r2SCAN+rVV10 run on hydroxylated (101) face of α-cristobalite SiO₂ with 4.9 OH nm⁻² present as single silanols, band of the O-H stretch of hydrogen-bonded OH bonded to Si (one mode per cell) at the reacting site after the step O-HfCl3* + tBuOH → O-HfCl2(OtBu)* + HCl (earlier: HfCl4 binds at O-H and loses Cl as HCl), 1.6 nm² surface cell (remark: the product may have lower forms) finished: bond length averaged over the stretching bonds = 0.985 Å, interatomic force constant along the bond axis, from the Cartesian Hessian = 38.6 eV/Å², H···O hydrogen bond distance = 1.75 Å
DFT (r2SCAN) run on MgO (Fm-3m), Al on Mg's site next to Ga on Mg's site, in its lowest form at each charge (remark: the pair may not be bound; not checked against measurements) finished: defect relaxation volume in charge state +2 at E_F = E_VBM = -2.1 Å³, V_rel (q = +2, E_F = CBM) = 17.5 Å³, minimum dE_f/dε over defect orientations for biaxial tensile strain in the (001) plane, q = +2, E_F at the VBM = 26 meV/%, upper bound over defect orientations of the formation energy change per unit tensile biaxial strain in the (001) plane, charge +2, Fermi level at VBM = 32 meV/%, dE_f/dε for uniaxial stress ∥ [110] (ε > 0 in tension, q = +2, E_F = E_VBM, min. over orientations) = 6 meV/%, upper limit over orientations of the formation energy vs. tensile strain slope, uniaxial stress along [110], charge +2, Fermi energy at the valence band edge = 18 meV/%
hybrid DFT (HSE06) run on monoclinic HfO2 (P21/c), Ca on Hf's site next to Ta on Hf's site, in its lowest form at each charge (remark: the pair may not be bound; the supercell may bias an open shell's anisotropy; not checked against measurements) finished: thermodynamic transition level ε(-2/-3) relative to the valence band maximum at a hydrostatic volumetric strain of +1.5% = 5.575 eV, defect level E(-2/-3) − E_v, (001) biaxial strain of -2% = 5.789 eV, defect level E(-2/-3) − E_v, (001) biaxial strain of +2% = 5.500 eV, Fermi level above E_V at which the stable charge state changes between -2 and -3, at -1% strain under uniaxial stress along [100] = 5.701 eV, Fermi level above E_V at which the stable charge state changes between -2 and -3, at +1% strain under uniaxial stress along [100] = 5.591 eV
binary-encounter-Bethe (BEB) theory on G0W0 levels//ωB97X-D3(BJ) run on gaseous SnCl(NH2), name: amidochlorotin (remark: not checked against measurements) finished: electron kinetic energy at the ionisation cross-section peak (E_peak) = 62 eV
HISS run on an O vacancy near the interface of amorphous SiO2 on monolayer MoS2, 6.1 Å into the amorphous SiO2 from interface 1, at a site bonded to 2 Si, Fermi level at the VBM of monolayer MoS2, against O2 molecules (remark: one site in one model; not checked against measurements) finished: defect formation energy E_f for q = +2 = 5.11 eV, defect formation energy E_f for q = +1 = 5.87 eV, defect formation energy E_f for q = 0 = 6.06 eV
r2SCAN with semicore states run on amorphous multicomponent oxide with In, Ga and Zn cations in a mole ratio of 4:1:1, O atom (bonded to 1 In and 3 Ga at 1.85 to 2.54 Å), defect-free quenched configuration #7 (remark: such values missed their lab check; a learned potential made the glass; the sign means little, as η is near 1) finished: ¹⁷O quadrupolar coupling constant C_Q = -3.25 MHz
HSE06 ΔSCF on r2SCAN geometries run on amorphous In-Ga-O with In:Ga = 3:1, defect-free quenched configuration #5 (remark: such values missed their lab check; a learned potential made the glass) finished: avg. O 1s − In 3d BE separation shift (sample minus In₂O₃ crystal) = -0.02 eV, Δ[E_B(O 1s) − E_B(Ga 2p)] (mean binding energies, relative to crystalline β-Ga₂O₃) = -0.39 eV
ωB97M-V/SMD//B3LYP-D4 run on reaction SiH₂(SiH₃)-SiH₃ + F⁻ (Si-Si cleavage, aqueous, Si cluster model), 6 additional explicit water molecules, 1 M etchant, associative mechanism (remark: this method missed its lab check) finished: gas-phase electronic contribution to ΔG‡ at 25 °C = 12.6 kJ mol⁻¹, solvation part of ΔG_act (continuum model, T = 25 °C) = 47.2 kJ mol⁻¹, ZPE part of the Gibbs barrier (25 °C) = -10.7 kJ mol⁻¹, thermal enthalpy contribution to the Gibbs free energy of activation at 25 °C = 1.2 kJ mol⁻¹, entropic contribution (−TΔS‡) to the Gibbs free energy of activation at 25 °C = 50.1 kJ mol⁻¹
DFT (r2SCAN) run on 4H-SiC, Si–vacancy defect pair (Si_C–V_C), C(h) and C(k) sites, total magnetization 0 μ_B (q = 0) and 1 μ_B (q = -1) finished: ΔQ (0/-1) = 1.56 amu^½ Å, largest atomic displacement between the 0 and -1 charge states = 0.13 Å
rev-vdW-DF2 run on reaction chd* → cyclo[CH2CHCHCHCHCH]* + H* on Ru(0001) precovered with 1.3 PhEt per nm², 1.59 nm² cell, PhEt: ethylbenzene, chd: 1,3-cyclohexadiene finished: C–H distance in the transition state, breaking bond = 1.36 Å, ν‡ (magnitude of the imaginary frequency, fixed slab) = 418 1/cm, q_Bader(ads) at the TS = -0.47 e, zero-point energy correction to the forward activation energy = -0.12 eV
DFT (r2SCAN) run on amorphous Ga-Zn-O with Ga:Zn = 5:1, Zn atom (bonded to 4 O; 3.55 Å from the defect) at an O vacancy with one H 3.9 Å away (charge +1; as H on metal; the missing O was bonded to 3 Ga; the metals nearest to the vacant site are Ga at 1.8 Å, Ga at 2.1 Å, Ga at 2.4 Å, Ga at 2.9 Å and Ga at 3.2 Å) (remark: not checked against measurements; a learned potential made the glass; without the cell's charged background, about 0.2 eV higher per unit of positive charge; with the core hole its sign may differ) finished: Zn 1s XPS binding energy shift (initial-state approximation) referenced to the mean of all Zn sites in the defect-free film = 0.51 eV, Zn 1s binding energy shift in the initial-state approximation, relative to the same atom without the defect = 0.11 eV
transition-state theory on r2SCAN+rVV10 run on Ge(100)-(2×1)-H with singly H-terminated dimer atoms, reaction Ge-H* + AlCl3 → Ge-Cl* + AlHCl2 (ligand's swap with surface hydrogen), 1.28 nm² supercell (remark: not checked against measurements; the products lie above the transition state) finished: base-10 logarithm of the per-site rate (s⁻¹, per free site) of barrier crossing from the gas at 1 Torr and 100 °C = 1.1, base-10 logarithm of the per-site rate (s⁻¹, per free site) of barrier crossing from the gas at 1 Torr and 200 °C = 1.1, base-10 logarithm of the per-site rate (s⁻¹, per free site) of barrier crossing from the gas at 1 Torr and 300 °C = 1.2, base-10 logarithm of the per-site rate (s⁻¹, per free site) of barrier crossing from the gas at 1 Torr and 400 °C = 1.3, log10(k/s⁻¹) from the adsorbed state at 100 °C = 1.5, log10(k/s⁻¹) from the adsorbed state at 200 °C = 3.9
B2GP-PLYP-D3(BJ)//ωB97X-D3(BJ) run on the gas-phase dissociative ionization e⁻ + Sc(NH2)(OEt)2 → Sc(OEt)2 + NH2⁺ + 2 e⁻ (remark: not checked against measurements) finished: reaction threshold energy from thermochemistry at 0 K = 15.31 eV
DFT (r2SCAN) run on amorphous In-Ga-Zn oxide (In:Ga:Zn = 2:1:3), O atom (bonded to 1 In, 1 Ga and 2 Zn; 3.58 Å from the defect) at an O vacancy holding one H (charge -1; as H on metal; the missing O was bonded to 2 In and 2 Zn; nearest metals Zn at 1.5 Å, In at 1.7 Å, Zn at 2.1 Å, In at 2.5 Å and In at 3.5 Å) (remark: such values missed their lab check; a learned potential made the glass; it may ionize in a larger cell; metals trap two of the electrons, and in HSE06 such forms are almost never as stable as charge +1) finished: ¹⁷O quadrupolar coupling constant C_Q = 2.73 MHz, electric field gradient asymmetry parameter = 0.41
transition-state theory with Eckart tunneling on CCSD(T)//ωB97X-D3(BJ) run on gas-phase proton-transfer reaction BBr₃ + PH₃ → BBr₂PH₂ + HBr (remark: the same calculation in ωB97M-V missed its lab check on rates; its basis overbinds saddles with such heavy atoms, so the barrier is probably too low) finished: log10 rate constant (cm3 molecule-1 s-1, 100 °C, high-P limit) = -28.8, log10 rate constant (cm3 molecule-1 s-1, 200 °C, high-P limit) = -25.5, log10 rate constant (cm3 molecule-1 s-1, 300 °C, high-P limit) = -23.3, log10 rate constant (cm3 molecule-1 s-1, 400 °C, high-P limit) = -21.6
DFT-PBEsol run on (101̄0) surface of AlN with one NH₂ group bonded to each outermost aluminum and one hydrogen atom to each outermost nitrogen, band of the rock of NH2 bonded to Al and Hf (mixed with the antisymmetric Al-N stretch of NH bonded to three Al; one mode per cell) at the reacting site after the step N-H* + N-Hf(NH2)3* → (N)2Hf(NH2)2* + NH3 (earlier: HfCl4 binds at N-H and loses Cl as HCl, then NH3 replaces the grafted group's Cl with NH2, releasing HCl (three times)), 0.9 nm² surface cell (remark: the product may have lower forms) finished: harmonic wavenumber = 658 1/cm
HSE06 on r2SCAN geometries run on amorphous In-Ga oxide (In:Ga = 1:5), Ga atom (bonded to 4 O; 3.87 Å from the defect) at an O vacancy holding one H (charge +1; as H on metal; the missing O was bonded to 3 Ga; nearest metals Ga at 1.5 Å, Ga at 1.9 Å, Ga at 3.4 Å, Ga at 3.6 Å and Ga at 3.6 Å) (remark: such values missed their lab check; a learned potential made the glass; includes a lasting rearrangement of the glass) finished: C_Q (e²qQ/h) of ⁷¹Ga = 22.5 MHz
r2SCAN on HSE06 geometries run on hexagonal La₂O₃ (P3̄m1, trigonal), substitutional vanadium on the La site, charge +1, spin 1/2, about Cs symmetry, nucleus: O with 1 V at 1.77 Å and 3 La at 2.61 to 2.72 Å, 1.77 Å from the atom with the most spin, mean of 2 alike (remark: in a test radical the isotropic part was over 25% off the all-electron value) finished: ¹⁷O A_iso = 4.64 MHz, ¹⁷O anisotropic hfi parameter (A∥ − a)/2 = -2.58 MHz
r2SCAN+rVV10//rev-vdW-DF2 run on reaction Ti(N(CH3)2)2Cl2* → Ti(N(CH3)2)Cl2* + N(CH3)2* on Al-terminated Al3Ti(110) precovered with 5.0 C2H5 per nm², supercell area of 1.4 nm² (remark: the same calculation in rev-vdW-DF2 missed its lab check on clean surfaces' barriers; the barrier may be too high, as the path starts above the reactants' lowest state; the saddle has no imaginary mode on a rigid slab; the program warned about an electronic state; the layer rearranges into a higher form than its reference, and a lower one may exist) finished: forward barrier E_a,fwd, referenced to the adsorbed reactant = 2.19 eV, saddle-point energy with respect to the gaseous reactant = 1.64 eV
optB88-vdW on rev-vdW-DF2 geometries run on clean Ag(111), ordered monolayer of the alkyne C14H26 (R-C≡CH → RCC* + ½ H2, R = dodecyl), Γ = 4.63 molecules nm⁻², 1/cell (remark: not checked against measurements) finished: energy of reaction per attached molecule starting from the unfunctionalised substrate and the gas (negative if downhill) = -1.43 eV
HSE06 on r2SCAN geometries run on amorphous multicomponent oxide with In, Ga and Zn cations in a mole ratio of 3:2:1, O atom (bonded to 2 In and 1 Zn; 2.46 Å from the defect) at interstitial H (charge -1; as H on metal; nearest metals In at 1.8 Å, In at 1.9 Å, In at 2.7 Å, In at 3.0 Å and Zn at 3.2 Å) (remark: such values missed their lab check; a learned potential made the glass; usually not the lowest form at this charge) finished: ¹⁷O quadrupolar coupling constant C_Q = 3.02 MHz
DFT (r2SCAN) run on amorphous In-Zn-O with In:Zn = 5:1, O atom (bonded to 3 In; 3.08 Å from the defect) at an O vacancy (charge 0; the missing O was bonded to 2 In and 2 Zn; nearest metals In at 1.6 Å, Zn at 1.9 Å, In at 2.2 Å, Zn at 2.7 Å and In at 3.8 Å) (remark: not checked against measurements; a learned potential made the glass; it may ionize in a larger cell; with the core hole its sign may differ) finished: O 1s XPS binding energy shift (initial-state approximation) referenced to the mean of all O sites in the defect-free film = -0.24 eV, O 1s binding energy shift in the initial-state approximation, relative to the same atom without the defect = 0.25 eV
RPBE run on grain boundary diffusion of Ru along the Σ5 (310)[001] symmetric tilt grain boundary in fcc Cu (remark: the same calculation in r2SCAN missed its lab check; may depend on the cell's width) finished: activation energy for migration of the Ru interstitial or interstitialcy along [13̄0] = 1.15 eV
r2SCAN+rVV10 run on w-AlN(0001) parallel-plate capacitor (CoAl(110) plates, shorted, V = 0), 8 cation planes thick, CsCl-type CoAl strained to fit the film, abrupt single-domain model, polarized from bottom to top, with one N vacancy in the outermost layer at the top interface, one per 42 Å², neutral cell, planes counted from the interface that the polarization points away from (remark: not checked against measurements) finished: Fermi-level density of states of cation layer 7 = 0.0046 per eV per cation, Fermi-level density of states of cation layer 8 = 0.017 per eV per cation
DFT (LDA) run on Sr-Hf co-doped wurtzite GaN with 8.33% Sr and 8.33% Hf on the cation sites, cell relaxed to zero stress, single Ga₄₀Sr₄Hf₄N₄₈ SQS, all units switched together via the layered hexagonal phase (remark: the same calculation in r2SCAN+rVV10 missed its lab check; real films switch at far lower fields) finished: homogeneous-switching coercive field from the path's steepest slope, forward = 33.8 MV/cm, ideal coercive field from the steepest point of the switching energy profile, backward = 30.6 MV/cm
DFT (r2SCAN) run on amorphous In-Ga-O with In:Ga = 1:2, O atom (bonded to 1 In and 2 Ga; 3.02 Å from the defect) at interstitial H (charge +1; as a hydroxyl; nearest metals Ga at 2.4 Å, In at 2.6 Å, In at 2.7 Å, In at 3.0 Å and Ga at 3.1 Å) (remark: such values missed their lab check; a learned potential made the glass) finished: ¹⁷O quadrupolar coupling constant C_Q = 4.82 MHz, electric field gradient asymmetry parameter = 0.67
r2SCAN on r2SCAN+rVV10 geometries run on amorphous Y2Si2O7, one H2 molecule, at one cell's lowest site, centred 2.57 Å from the nearest atom of the undisturbed glass, closest contact H to O 2.24 Å (remark: not checked against measurements; a learned potential made the glass) finished: solution energy (relative to the free gas, negative if bound) = 0.03 eV
rev-vdW-DF2 run on bare Ti(0001), ordered monolayer of the thiol C6H6S (R-SH → RS* + ½ H2, R = phenyl), 4.49 molecules per nm², 2 per cell (remark: not checked against measurements; r2SCAN+rVV10's magnetism here may be an artefact; a ring has leant over, and binds through its carbons; without spin, though the layer may be magnetic) finished: energy of reaction per attached molecule starting from the unfunctionalised substrate and the gas (negative if downhill) = -3.77 eV, monolayer formation energy per unit area from the uncoated surface and the gas (negative if favourable) = -16.9 eV/nm²
DFT (r2SCAN) run on amorphous In-Zn oxide (In:Zn = 2:1), O atom (bonded to 3 In and 1 Zn; 3.96 Å from the defect) at interstitial H (charge -1; as H on metal; nearest metals In at 1.9 Å, In at 1.9 Å, In at 2.5 Å, In at 3.1 Å and In at 3.4 Å) (remark: such values missed their lab check; a learned potential made the glass; the structure isn't a minimum in HSE06; usually not the lowest form at this charge; includes a lasting rearrangement of the glass; the sign means little, as η is near 1) finished: ¹⁷O quadrupolar coupling constant C_Q = -1.56 MHz, electric field gradient asymmetry parameter = 0.98
r2SCAN with a full core hole run on amorphous In-Zn-O with In:Zn = 1:5, O atom (of a hydroxyl; neighbours Zn at 1.93 Å (which has 4 O), Zn at 1.97 Å (4 O); H at 0.982 Å; 0.98 Å from the defect) at interstitial H (charge +1; as a hydroxyl; nearest metals Zn at 2.4 Å, Zn at 2.6 Å, Zn at 2.6 Å, Zn at 2.8 Å and Zn at 2.9 Å) (remark: such values missed their lab check; a learned potential made the glass; includes a lasting rearrangement of the glass) finished: O K-edge XAS onset shift vs. the same atom in the defect-free structure = 1.47 eV, change in oxygen K-edge X-ray absorption centroid energy from that of the same atom without the defect = 0.96 eV
harmonic transition-state theory on r2SCAN+rVV10//rev-vdW-DF2 run on reaction Ir(C2H4)2(Cp)* + O* → Ir(cyclo[CCHCHCHCH])(C2H4)2* + OH* on Ir(111) precovered with 7.4 O per nm², supercell area of 1.61 nm² (remark: the same calculation in rev-vdW-DF2 missed its lab check on clean surfaces' barriers; may be too fast, as any rise to the separated fragments isn't counted) finished: common logarithm of the rate constant of the forward reaction in s⁻¹ per site, at 200 °C and unit coverages = 4.7, common logarithm of the rate constant of the forward reaction in s⁻¹ per site, at 300 °C and unit coverages = 6.3, common logarithm of the rate constant of the forward reaction in s⁻¹ per site, at 400 °C and unit coverages = 7.4
RPBE//rev-vdW-DF2 run on the reaction Co(acac)3* + H* → Co(acac)2* + Hacac* on Al/Co-terminated CoAl(110), Hacac: acetylacetone (enol), acac: acetylacetonate (remark: this method puts whole depositions too far uphill; the program warned about an electronic state) finished: ΔE_r (each adsorbed species calculated separately) = -0.26 eV